Computed values

According to r²SCAN ΔSCF on r²SCAN+rVV10 geometries, a surface Hf atom (bonded to 6 O, and to Cl of the adsorbate; 1.6 Å below the adsorbate-free surface's top heavy atom; one of 2 alike) beside the adsorbed product of the step O-H* + SiCl4 → O-SiCl3* + HCl on hydroxylated monoclinic HfO2(-111), with 2.3 terminal OH and 2.3 bridging OH per nm² (coverage 0.76 per nm²) (remark: its lab check passed, but had no case like this; the product may have lower forms; less sure for a transition metal in a compound) has a XPS chemical shift of Hf 4f7/2 from the substrate component of 0.25 eV, an initial-state contribution to the Hf 4f7/2 core-level shift relative to the substrate peak of 0.16 eV and a final-state relaxation term in BE(Hf 4f7/2) − BE(substrate Hf 4f7/2) of 0.09 eV.